First-principles data

[r²SCAN+rVV10] rhombohedral SnS2 (R-3m, no. 166): net magnetic moment = 0.00 μB/atom
[r2SCAN] triclinic KMg3AlSi3O10(OH)2 (P1, no. 1): net magnetic moment = 0.00 μB/atom
[r²SCANh] monoclinic Na5Cu3Ti4O12 (C2/m, no. 12): net magnetic moment = 0.00 μB/atom
[r2SCAN] hexagonal TbZnSn (P63/mmc, no. 194) (remark: 4f moments left out): net magnetic moment = 0.00 μB/atom
[r2SCAN] tetragonal MoTc4AlSi2 (I4/mcm, no. 140): net magnetic moment = 0.00 μB/atom
[r2SCAN] trigonal Bi2CdSnS5 (P3m1, no. 156): net magnetic moment = 0.00 μB/atom
[r²SCAN+rVV10] orthorhombic Cs2CdSiO4 (C2221, no. 20): net magnetic moment = 0.00 μB/atom
[vdW-DF3-opt2] monoclinic PtHfTe4 (P21/m, no. 11): net magnetic moment = 0.00 μB/atom
[r2SCAN] orthorhombic PbSc2S4 (Pnma, no. 62): net magnetic moment = 0.00 μB/atom
[r2SCAN] orthorhombic FeNi3B2 (Fmm2, no. 42) (remark: the magnetic order is undecided): net magnetic moment = 0.51 μB/atom
[r²SCAN+U] monoclinic Cu2NiGeO4 (P2/m, no. 10): net magnetic moment = 0.00 μB/atom
[r2SCAN] triclinic Tl2HgS2 (P-1, no. 2): net magnetic moment = 0.00 μB/atom
[r²SCAN+rVV10] orthorhombic Ge2Se3 (Cmcm, no. 63): net magnetic moment = 0.00 μB/atom
[HSE06+D3] rhombohedral MgGe4Te2 (R-3m, no. 166): net magnetic moment = 0.00 μB/atom
[r²SCAN+rVV10] rhombohedral Y3Au3Bi4 (R3m, no. 160): net magnetic moment = 0.00 μB/atom
[r²SCAN+rVV10] orthorhombic MgIn4P4Te (Imm2, no. 44): net magnetic moment = 0.00 μB/atom
[r2SCAN] tetragonal Cu2SCl (I-42d, no. 122): net magnetic moment = 0.00 μB/atom
[r2SCAN] rhombohedral Ru2B3 (R-3m, no. 166): net magnetic moment = 0.00 μB/atom
[HSE06+D3] CuSe (P63/mmc): net magnetic moment = 0.00 μB/atom
[r2SCAN] Ti6GaSbH2 (I4/mmm): net magnetic moment = 0.00 μB/atom
[r²SCAN+U] hexagonal LaCuO2 (P63/mmc, no. 194): net magnetic moment = 0.00 μB/atom
[r2SCAN] rhombohedral CuSc2AsS2 (R3m, no. 160): net magnetic moment = 0.00 μB/atom
[PBEsol] Hf2AlC MAX phase (P63/mmc): net magnetic moment = 0.00 μB/atom
[r2SCAN] rhombohedral MoO3 (R-3c, no. 167): net magnetic moment = 0.00 μB/atom